Task: estimate the DFT (r2SCAN) result for the copper zinc silicide Cu8Zn3Si (P1).
Answer: plasma frequency 7.02 eV, rms Fermi velocity 9.26 ×10⁵ m/s, resistivity times mean free path 9.77 ×10⁻¹⁶ Ω m², lowest plasma frequency 6.51 eV, highest plasma frequency 7.33 eV and resistivity times mean free path along best axis 8.93 ×10⁻¹⁶ Ω m²